Calculated properties

Q: What does r²SCAN give for Y₂ScN₃(101̄2) in P3̄m1?
A: The electron affinity (semilocal DFT) is 2.99 eV and the semilocal IP is 3.43 eV.

Task: estimate the r2SCAN+rVV10 result for WSeS(0001) in P3̄m1 (remark: about 0.7 eV less on a face of like energy).
Answer: electron affinity (semilocal DFT) 4.46 eV and semilocal IP 5.20 eV

Task: estimate the r²SCAN result for SrV₂O₆(001) in Pnma.
Answer: electron affinity (semilocal DFT) 4.27 eV and semilocal IP 7.50 eV

Task: estimate the r2SCAN+rVV10 result for TlCl(010) in Cmcm.
Answer: electron affinity (semilocal DFT) 2.85 eV and semilocal IP 5.44 eV

Task: estimate the r2SCAN+rVV10 result for AgIn₃P₂Te₂(001) in P4̄m2.
Answer: electron affinity (semilocal DFT) 4.45 eV and semilocal IP 4.78 eV

Task: estimate the r2SCAN+rVV10 result for BaGdCl₅(111) in C2/c (remark: about 1.2 eV less on a face of like energy).
Answer: electron affinity (semilocal DFT) 4.21 eV and semilocal IP 7.59 eV

Task: estimate the r2SCAN+rVV10 result for BaHgO₂(011̄2) in R3̄m.
Answer: electron affinity (semilocal DFT) 1.88 eV and semilocal IP 4.81 eV

Q: What does r2SCAN+rVV10 give for AgMgGaTe₃(010) in Cm?
A: The electron affinity (semilocal DFT) is 4.26 eV and the semilocal IP is 4.92 eV.